| formula | space group | system | method | remark | average phonon energy ⟨ħω⟩ for electron trapping at a defect of charge +1 [meV] |
|---|---|---|---|---|---|
| zinc-blende GeSi | F-43m | Ir on Ge's site | r2SCAN with HSE06 band edges | unreliable, as a larger cell changes the relaxation energy greatly | 32 |